formula & symmetry & method & formation energy [eV per atom] \\
\hline
rubidium chromium chloride Rb$_3$Cr$_2$Cl$_9$ & P6$_3$/mmc, no. 194 & r²SCAN+rVV10 & -2.0 \\
Cd$_3$Sb$_2$P$_4$ & P$\bar{4}$3m, no. 215 & SevenNet-0 (machine-learned potential) & 0.2 \\